DFT results

We ran r²SCAN on Y2Sr3Sb4 in Pnma and found that its ρ is 4.76 g cm⁻³, its formation energy with respect to competing phases is 112 meV per atom and its atomisation energy per atom is 3.85 eV/atom.
We ran r2SCAN+rVV10 on HgIn2Te3I2 in C2 and found that its ρ is 5.87 g cm⁻³, its formation energy with respect to competing phases is 33 meV per atom and its atomisation energy per atom is 2.47 eV/atom.